Computed values

Q: What does r²SCAN give for In incorporated on the Hf sublattice paired with an O vacancy defect in m-HfO$_2$ (defect charge -1, O site with CN = 3, host d(O–Hf) = 2.04–2.14 Å) (remark: such values missed their lab check, which had only other elements; the frozen core may make Hf's shifts 10 to 20% too large)?
A: The Hf 4f XPS binding energy shift from the pristine host (initial-state approximation, one atom 2.5 Å away from the defect center) is -0.24 eV, the Hf 4f XPS binding energy shift from the pristine host (initial-state approximation, one atom 2.6 Å away from the defect center) is 0.10 eV, the initial-state ΔE$_B$(Hf 4f), defective minus perfect crystal, for a single atom 4.0 Å from the defect centre (lower signed value of 2 site types there) is -0.38 eV, the Hf 4f BE shift vs. defect-free bulk in the initial-state approximation (single atom 4.0 Å from the defect centre, higher-valued of 2 environments at this distance) is -0.04 eV, the Hf 4f XPS binding energy shift from the pristine host (initial-state approximation, one atom 4.1 Å away from the defect center) is -0.38 eV and the Hf 4f XPS binding energy shift from the pristine host (initial-state approximation, one atom 4.7 Å away from the defect center) is -0.36 eV.